Crystal & Symmetry & Functional & Result \\
\hline
PbFeGe3O7(OH)2·H2O & P21/m & r2SCAN+U & largest atomic moment 3.45 μB; magnetisation 0.00 T; lead of parallel spins over the best other order -2 meV per magnetic atom \\
Ba2Cu2Hg & R-3m, #166 & r²SCAN & largest atomic moment 0.08 μB; magnetisation 0.03 T; size of the spin polarisation at Fermi level 0.0 % \\
CaY5Cu2Zn2 & P4/mmm, #123 & r²SCAN & largest atomic moment 0.14 μB; magnetisation 0.05 T; size of the spin polarisation at Fermi level 24 % \\
CsCu2S2 & I4/mcm, #140 & r2SCAN+rVV10 & largest atomic moment 0.05 μB; magnetisation 0.01 T; size of the spin polarisation at Fermi level 14 %; lead of parallel spins over the best other order 0.5 meV per magnetic atom \\